Computed values

insertion channel of the gas-phase SiH2 + InF3 reaction leading to In(SiH2F)F2
functional: collision theory for hard spheres 5 Å across
remark: not checked against measurements; no saddle was found, and the real rate may be far lower; may be far slower at low pressure
log10 of an upper bound on the rate constant in cm³ molecule⁻¹ s⁻¹ (100 °C, high-pressure limit): -9.4
log10 of an upper bound on the rate constant in cm³ molecule⁻¹ s⁻¹ (200 °C, high-pressure limit): -9.3
log10 of an upper bound on the rate constant in cm³ molecule⁻¹ s⁻¹ (300 °C, high-pressure limit): -9.3
log10 of an upper bound on the rate constant in cm³ molecule⁻¹ s⁻¹ (400 °C, high-pressure limit): -9.2

ligand redistribution AlH(CH3)2(g) + Zn(C2H5)2(g) → Al(C2H5)(CH3)2(g) + ZnH(C2H5)(g)
functional: collision-limit rate theory on PW6B95-D3(BJ)//ωB97X-D3(BJ)
remark: not checked against measurements; no saddle was found, and the real rate may be far lower
log10 of an upper bound on the rate constant in cm³ molecule⁻¹ s⁻¹ (100 °C, high-pressure limit): -9.5
log10 of an upper bound on the rate constant in cm³ molecule⁻¹ s⁻¹ (200 °C, high-pressure limit): -9.4
log10 of an upper bound on the rate constant in cm³ molecule⁻¹ s⁻¹ (300 °C, high-pressure limit): -9.4
log10 of an upper bound on the rate constant in cm³ molecule⁻¹ s⁻¹ (400 °C, high-pressure limit): -9.3

ligand redistribution HfF4(g) + AlCl3(g) → HfClF3(g) + AlCl2F(g)
functional: collision-limit rate theory on PBE0-D3(BJ)//ωB97X-D3(BJ)
remark: not checked against measurements; no saddle was found, and the real rate may be far lower; the pair may be trapped as a complex
log10 of an upper bound on the rate constant in cm³ molecule⁻¹ s⁻¹ (100 °C, high-pressure limit): -9.7
log10 of an upper bound on the rate constant in cm³ molecule⁻¹ s⁻¹ (200 °C, high-pressure limit): -9.6
log10 of an upper bound on the rate constant in cm³ molecule⁻¹ s⁻¹ (300 °C, high-pressure limit): -9.6
log10 of an upper bound on the rate constant in cm³ molecule⁻¹ s⁻¹ (400 °C, high-pressure limit): -9.5

the gas-phase insertion NiCl2 + SiH2 → Ni(SiH2Cl)Cl
functional: collision theory for hard spheres 5 Å across
remark: not checked against measurements; no saddle was found, and the real rate may be far lower; needs a change of spin, so may be far slower; may be far slower at low pressure
log10 of an upper bound on the rate constant in cm³ molecule⁻¹ s⁻¹ (100 °C, triplet path, high-pressure limit): -9.4
log10 of an upper bound on the rate constant in cm³ molecule⁻¹ s⁻¹ (200 °C, triplet path, high-pressure limit): -9.3
log10 of an upper bound on the rate constant in cm³ molecule⁻¹ s⁻¹ (300 °C, triplet path, high-pressure limit): -9.3
log10 of an upper bound on the rate constant in cm³ molecule⁻¹ s⁻¹ (400 °C, triplet path, high-pressure limit): -9.2

gas-phase ligand exchange CoCp(CO)2 + AlH3 → CoH(CO)2 + AlH2Cp
functional: collision-limit rate theory on PBE0-D3(BJ)//ωB97X-D3(BJ)
remark: not checked against measurements; no saddle was found, and the real rate may be far lower; one step's saddle wasn't found in DFT; needs a change of spin, so may be far slower
log10 of an upper bound on the rate constant in cm³ molecule⁻¹ s⁻¹ (100 °C, triplet path, high-pressure limit): -22.2
log10 of an upper bound on the rate constant in cm³ molecule⁻¹ s⁻¹ (200 °C, triplet path, high-pressure limit): -18.7
log10 of an upper bound on the rate constant in cm³ molecule⁻¹ s⁻¹ (300 °C, triplet path, high-pressure limit): -16.4
log10 of an upper bound on the rate constant in cm³ molecule⁻¹ s⁻¹ (400 °C, triplet path, high-pressure limit): -14.8

gas-phase conversion of Ru(trimethylenemethane)(CO)2 to RuH(SiHCl2)(trimethylenemethane)(CO)2 by oxidative addition of SiH2Cl2, tmm: trimethylenemethane
functional: collision theory for hard spheres 5 Å across
remark: not checked against measurements; no saddle was found, and the real rate may be far lower; may be far slower at low pressure
log10 of an upper bound on the rate constant in cm³ molecule⁻¹ s⁻¹ (100 °C, high-pressure limit): -9.6
log10 of an upper bound on the rate constant in cm³ molecule⁻¹ s⁻¹ (200 °C, high-pressure limit): -9.5
log10 of an upper bound on the rate constant in cm³ molecule⁻¹ s⁻¹ (300 °C, high-pressure limit): -9.5
log10 of an upper bound on the rate constant in cm³ molecule⁻¹ s⁻¹ (400 °C, high-pressure limit): -9.4

ligand redistribution MoO2I2(g) + AlCl3(g) → MoO2ClI(g) + AlCl2I(g)
functional: collision-limit rate theory on CCSD(T)//ωB97X-D3(BJ)
remark: not checked against measurements; no saddle was found, and the real rate may be far lower
log10 of an upper bound on the rate constant in cm³ molecule⁻¹ s⁻¹ (100 °C, high-pressure limit): -11.4
log10 of an upper bound on the rate constant in cm³ molecule⁻¹ s⁻¹ (200 °C, high-pressure limit): -10.8
log10 of an upper bound on the rate constant in cm³ molecule⁻¹ s⁻¹ (300 °C, high-pressure limit): -10.5
log10 of an upper bound on the rate constant in cm³ molecule⁻¹ s⁻¹ (400 °C, high-pressure limit): -10.2

the gas-phase ligand exchange NbBr5 + BH3 → NbHBr4 + BH2Br
functional: collision-limit rate theory on CCSD(T)//ωB97X-D3(BJ)
remark: not checked against measurements; no saddle was found, and the real rate may be far lower
log10 of an upper bound on the rate constant in cm³ molecule⁻¹ s⁻¹ (100 °C, high-pressure limit): -9.5
log10 of an upper bound on the rate constant in cm³ molecule⁻¹ s⁻¹ (200 °C, high-pressure limit): -9.4
log10 of an upper bound on the rate constant in cm³ molecule⁻¹ s⁻¹ (300 °C, high-pressure limit): -9.3
log10 of an upper bound on the rate constant in cm³ molecule⁻¹ s⁻¹ (400 °C, high-pressure limit): -9.2

homogeneous gas-phase protolytic reaction between CoCl2 and N2H4 producing Co(NH2NH)Cl and HCl
functional: collision-limit rate theory on r2SCAN-D4//ωB97X-D3(BJ)
remark: the same calculation in ωB97M-V missed its lab check on rates; no saddle was found, and the real rate may be far lower; the pair may be trapped as a complex
log10 of an upper bound on the rate constant in cm³ molecule⁻¹ s⁻¹ (100 °C, high-pressure limit): -16.6
log10 of an upper bound on the rate constant in cm³ molecule⁻¹ s⁻¹ (200 °C, high-pressure limit): -14.9
log10 of an upper bound on the rate constant in cm³ molecule⁻¹ s⁻¹ (300 °C, high-pressure limit): -13.7
log10 of an upper bound on the rate constant in cm³ molecule⁻¹ s⁻¹ (400 °C, high-pressure limit): -12.9

ligand redistribution BF3(g) + AlCl3(g) → BClF2(g) + AlCl2F(g)
functional: collision-limit rate theory on PBE0-D3(BJ)//ωB97X-D3(BJ)
remark: not checked against measurements; no saddle was found, and the real rate may be far lower
log10 of an upper bound on the rate constant in cm³ molecule⁻¹ s⁻¹ (100 °C, high-pressure limit): -14.5
log10 of an upper bound on the rate constant in cm³ molecule⁻¹ s⁻¹ (200 °C, high-pressure limit): -13.2
log10 of an upper bound on the rate constant in cm³ molecule⁻¹ s⁻¹ (300 °C, high-pressure limit): -12.3
log10 of an upper bound on the rate constant in cm³ molecule⁻¹ s⁻¹ (400 °C, high-pressure limit): -11.7

the gas-phase ligand exchange ScBr3 + SiH3N(CH3)2 → Sc(N(CH3)2)Br2 + SiH3Br
functional: collision-limit rate theory on ωB97M-V//ωB97X-D3(BJ)
remark: not checked against measurements; no saddle was found, and the real rate may be far lower; the pair may be trapped as a complex
log10 of an upper bound on the rate constant in cm³ molecule⁻¹ s⁻¹ (100 °C, high-pressure limit): -15.4
log10 of an upper bound on the rate constant in cm³ molecule⁻¹ s⁻¹ (200 °C, high-pressure limit): -14.2
log10 of an upper bound on the rate constant in cm³ molecule⁻¹ s⁻¹ (300 °C, high-pressure limit): -13.4
log10 of an upper bound on the rate constant in cm³ molecule⁻¹ s⁻¹ (400 °C, high-pressure limit): -12.8

the gas-phase ligand exchange ScCl3 + Al(CH3)3 → Sc(CH3)Cl2 + Al(CH3)2Cl
functional: collision-limit rate theory on CCSD(T)//ωB97X-D3(BJ)
remark: not checked against measurements; no saddle was found, and the real rate may be far lower; the pair may be trapped as a complex
log10 of an upper bound on the rate constant in cm³ molecule⁻¹ s⁻¹ (100 °C, high-pressure limit): -14.5
log10 of an upper bound on the rate constant in cm³ molecule⁻¹ s⁻¹ (200 °C, high-pressure limit): -13.1
log10 of an upper bound on the rate constant in cm³ molecule⁻¹ s⁻¹ (300 °C, high-pressure limit): -12.2
log10 of an upper bound on the rate constant in cm³ molecule⁻¹ s⁻¹ (400 °C, high-pressure limit): -11.5

the gas-phase ligand exchange TaI5 + AlCl3 → TaClI4 + AlCl2I
functional: collision-limit rate theory on PBE0-D3(BJ)//ωB97X-D3(BJ)
remark: not checked against measurements; no saddle was found, and the real rate may be far lower
log10 of an upper bound on the rate constant in cm³ molecule⁻¹ s⁻¹ (100 °C, high-pressure limit): -9.7
log10 of an upper bound on the rate constant in cm³ molecule⁻¹ s⁻¹ (200 °C, high-pressure limit): -9.7
log10 of an upper bound on the rate constant in cm³ molecule⁻¹ s⁻¹ (300 °C, high-pressure limit): -9.6
log10 of an upper bound on the rate constant in cm³ molecule⁻¹ s⁻¹ (400 °C, high-pressure limit): -9.6

the gas-phase ligand exchange HfCl4 + AlI3 → HfCl3I + AlClI2
functional: collision-limit rate theory on PW6B95-D3(BJ)//ωB97X-D3(BJ)
remark: not checked against measurements; no saddle was found, and the real rate may be far lower
log10 of an upper bound on the rate constant in cm³ molecule⁻¹ s⁻¹ (100 °C, high-pressure limit): -10.0
log10 of an upper bound on the rate constant in cm³ molecule⁻¹ s⁻¹ (200 °C, high-pressure limit): -9.9
log10 of an upper bound on the rate constant in cm³ molecule⁻¹ s⁻¹ (300 °C, high-pressure limit): -9.8
log10 of an upper bound on the rate constant in cm³ molecule⁻¹ s⁻¹ (400 °C, high-pressure limit): -9.8

gas-phase oxidative addition CoCp(CO) + SiH2Cl2 → CoH(SiHCl2)Cp(CO)
functional: collision-limit rate theory on PW6B95-D3(BJ)//ωB97X-D3(BJ)
remark: the same calculation in ωB97M-V missed its lab check on rates; no saddle was found, and the real rate may be far lower; needs a change of spin, so may be far slower; may be far slower at low pressure
log10 of an upper bound on the rate constant in cm³ molecule⁻¹ s⁻¹ (100 °C, singlet path, high-pressure limit): -9.5
log10 of an upper bound on the rate constant in cm³ molecule⁻¹ s⁻¹ (200 °C, singlet path, high-pressure limit): -9.5
log10 of an upper bound on the rate constant in cm³ molecule⁻¹ s⁻¹ (300 °C, singlet path, high-pressure limit): -9.6
log10 of an upper bound on the rate constant in cm³ molecule⁻¹ s⁻¹ (400 °C, singlet path, high-pressure limit): -10.0

ligand redistribution TaF5(g) + AlI3(g) → TaF4I(g) + AlFI2(g)
functional: collision-limit rate theory on CCSD(T)//ωB97X-D3(BJ)
remark: not checked against measurements; no saddle was found, and the real rate may be far lower
log10 of an upper bound on the rate constant in cm³ molecule⁻¹ s⁻¹ (100 °C, high-pressure limit): -10.6
log10 of an upper bound on the rate constant in cm³ molecule⁻¹ s⁻¹ (200 °C, high-pressure limit): -10.3
log10 of an upper bound on the rate constant in cm³ molecule⁻¹ s⁻¹ (300 °C, high-pressure limit): -10.0
log10 of an upper bound on the rate constant in cm³ molecule⁻¹ s⁻¹ (400 °C, high-pressure limit): -9.9

ligand redistribution B(CH3)3(g) + AlH3(g) → BH(CH3)2(g) + AlH2(CH3)(g)
functional: collision theory for hard spheres 5 Å across
remark: not checked against measurements; no saddle was found, and the real rate may be far lower
log10 of an upper bound on the rate constant in cm³ molecule⁻¹ s⁻¹ (100 °C, high-pressure limit): -9.4
log10 of an upper bound on the rate constant in cm³ molecule⁻¹ s⁻¹ (200 °C, high-pressure limit): -9.3
log10 of an upper bound on the rate constant in cm³ molecule⁻¹ s⁻¹ (300 °C, high-pressure limit): -9.2
log10 of an upper bound on the rate constant in cm³ molecule⁻¹ s⁻¹ (400 °C, high-pressure limit): -9.2

homogeneous gas-phase protolytic reaction between MoO2F2 and HCOOH producing MoO2(HCOO)F and HF
functional: collision-limit rate theory on PBE0-D3(BJ)//ωB97X-D3(BJ)
remark: the same calculation in ωB97M-V missed its lab check on rates; no saddle was found, and the real rate may be far lower; a second search found a slower path, over a saddle
log10 of an upper bound on the rate constant in cm³ molecule⁻¹ s⁻¹ (100 °C, high-pressure limit): -13.2
log10 of an upper bound on the rate constant in cm³ molecule⁻¹ s⁻¹ (200 °C, high-pressure limit): -12.7
log10 of an upper bound on the rate constant in cm³ molecule⁻¹ s⁻¹ (300 °C, high-pressure limit): -12.3
log10 of an upper bound on the rate constant in cm³ molecule⁻¹ s⁻¹ (400 °C, high-pressure limit): -12.0

ligand redistribution TiI4(g) + AlH(CH3)2(g) → TiHI3(g) + Al(CH3)2I(g)
functional: collision-limit rate theory on CCSD(T)//ωB97X-D3(BJ)
remark: not checked against measurements; no saddle was found, and the real rate may be far lower
log10 of an upper bound on the rate constant in cm³ molecule⁻¹ s⁻¹ (100 °C, high-pressure limit): -10.9
log10 of an upper bound on the rate constant in cm³ molecule⁻¹ s⁻¹ (200 °C, high-pressure limit): -10.3
log10 of an upper bound on the rate constant in cm³ molecule⁻¹ s⁻¹ (300 °C, high-pressure limit): -9.9
log10 of an upper bound on the rate constant in cm³ molecule⁻¹ s⁻¹ (400 °C, high-pressure limit): -9.7

gas-phase ligand exchange SiH3N(CH3)2 + AlI3 → SiH3I + Al(N(CH3)2)I2
functional: collision-limit rate theory on PW6B95-D3(BJ)//ωB97X-D3(BJ)
remark: not checked against measurements; no saddle was found, and the real rate may be far lower; the pair may be trapped as a complex
log10 of an upper bound on the rate constant in cm³ molecule⁻¹ s⁻¹ (100 °C, high-pressure limit): -12.1
log10 of an upper bound on the rate constant in cm³ molecule⁻¹ s⁻¹ (200 °C, high-pressure limit): -11.6
log10 of an upper bound on the rate constant in cm³ molecule⁻¹ s⁻¹ (300 °C, high-pressure limit): -11.3
log10 of an upper bound on the rate constant in cm³ molecule⁻¹ s⁻¹ (400 °C, high-pressure limit): -11.1

ligand redistribution Al(CH3)2Cl(g) + AlH3(g) → AlH(CH3)2(g) + AlH2Cl(g)
functional: collision-limit rate theory on ωB97M-V//ωB97X-D3(BJ)
remark: not checked against measurements; no saddle was found, and the real rate may be far lower; the pair may be trapped as a complex
log10 of an upper bound on the rate constant in cm³ molecule⁻¹ s⁻¹ (100 °C, high-pressure limit): -10.1
log10 of an upper bound on the rate constant in cm³ molecule⁻¹ s⁻¹ (200 °C, high-pressure limit): -9.8
log10 of an upper bound on the rate constant in cm³ molecule⁻¹ s⁻¹ (300 °C, high-pressure limit): -9.6
log10 of an upper bound on the rate constant in cm³ molecule⁻¹ s⁻¹ (400 °C, high-pressure limit): -9.5

the gas-phase ligand exchange Al(CH3)2Cl + AlI3 → Al(CH3)2I + AlClI2
functional: collision-limit rate theory on r2SCAN-D4//ωB97X-D3(BJ)
remark: not checked against measurements; no saddle was found, and the real rate may be far lower
log10 of an upper bound on the rate constant in cm³ molecule⁻¹ s⁻¹ (100 °C, high-pressure limit): -9.8
log10 of an upper bound on the rate constant in cm³ molecule⁻¹ s⁻¹ (200 °C, high-pressure limit): -9.7
log10 of an upper bound on the rate constant in cm³ molecule⁻¹ s⁻¹ (300 °C, high-pressure limit): -9.7
log10 of an upper bound on the rate constant in cm³ molecule⁻¹ s⁻¹ (400 °C, high-pressure limit): -9.6

ligand redistribution Al(CH3)2Cl(g) + AlH(CH3)2(g) → AlH(CH3)Cl(g) + Al(CH3)3(g)
functional: collision-limit rate theory on PW6B95-D3(BJ)//ωB97X-D3(BJ)
remark: not checked against measurements; no saddle was found, and the real rate may be far lower; the pair may be trapped as a complex
log10 of an upper bound on the rate constant in cm³ molecule⁻¹ s⁻¹ (100 °C, high-pressure limit): -10.4
log10 of an upper bound on the rate constant in cm³ molecule⁻¹ s⁻¹ (200 °C, high-pressure limit): -10.3
log10 of an upper bound on the rate constant in cm³ molecule⁻¹ s⁻¹ (300 °C, high-pressure limit): -10.1
log10 of an upper bound on the rate constant in cm³ molecule⁻¹ s⁻¹ (400 °C, high-pressure limit): -10.1

the gas-phase insertion MoCl5 + SiF2 → Mo(SiClF2)Cl4
functional: collision theory for hard spheres 5 Å across
remark: not checked against measurements; no saddle was found, and the real rate may be far lower; may be far slower at low pressure
log10 of an upper bound on the rate constant in cm³ molecule⁻¹ s⁻¹ (100 °C, high-pressure limit): -9.5
log10 of an upper bound on the rate constant in cm³ molecule⁻¹ s⁻¹ (200 °C, high-pressure limit): -9.5
log10 of an upper bound on the rate constant in cm³ molecule⁻¹ s⁻¹ (300 °C, high-pressure limit): -9.4
log10 of an upper bound on the rate constant in cm³ molecule⁻¹ s⁻¹ (400 °C, high-pressure limit): -9.4

ligand redistribution WO2Cl2(g) + BH3(g) → WH(O)2Cl(g) + BH2Cl(g)
functional: collision-limit rate theory on CCSD(T)//ωB97X-D3(BJ)
remark: not checked against measurements; no saddle was found, and the real rate may be far lower
log10 of an upper bound on the rate constant in cm³ molecule⁻¹ s⁻¹ (100 °C, high-pressure limit): -12.3
log10 of an upper bound on the rate constant in cm³ molecule⁻¹ s⁻¹ (200 °C, high-pressure limit): -11.4
log10 of an upper bound on the rate constant in cm³ molecule⁻¹ s⁻¹ (300 °C, high-pressure limit): -10.8
log10 of an upper bound on the rate constant in cm³ molecule⁻¹ s⁻¹ (400 °C, high-pressure limit): -10.4

homogeneous gas-phase protolytic reaction between ScCl3 and HI producing ScCl2I and HCl
functional: collision-limit rate theory on ωB97M-V//ωB97X-D3(BJ)
remark: this method missed its lab check on rates; no saddle was found, and the real rate may be far lower
log10 of an upper bound on the rate constant in cm³ molecule⁻¹ s⁻¹ (100 °C, high-pressure limit): -11.0
log10 of an upper bound on the rate constant in cm³ molecule⁻¹ s⁻¹ (200 °C, high-pressure limit): -10.6
log10 of an upper bound on the rate constant in cm³ molecule⁻¹ s⁻¹ (300 °C, high-pressure limit): -10.3
log10 of an upper bound on the rate constant in cm³ molecule⁻¹ s⁻¹ (400 °C, high-pressure limit): -10.2

gas-phase oxidative addition Ru(PhEt) + SiH2Cl2 → RuH(SiHCl2)(PhEt), PhEt: ethylbenzene
functional: collision theory for hard spheres 5 Å across
remark: not checked against measurements; no saddle was found, and the real rate may be far lower; needs a change of spin, so may be far slower; may be far slower at low pressure
log10 of an upper bound on the rate constant in cm³ molecule⁻¹ s⁻¹ (100 °C, singlet path, high-pressure limit): -9.6
log10 of an upper bound on the rate constant in cm³ molecule⁻¹ s⁻¹ (200 °C, singlet path, high-pressure limit): -9.5
log10 of an upper bound on the rate constant in cm³ molecule⁻¹ s⁻¹ (300 °C, singlet path, high-pressure limit): -9.5
log10 of an upper bound on the rate constant in cm³ molecule⁻¹ s⁻¹ (400 °C, singlet path, high-pressure limit): -9.4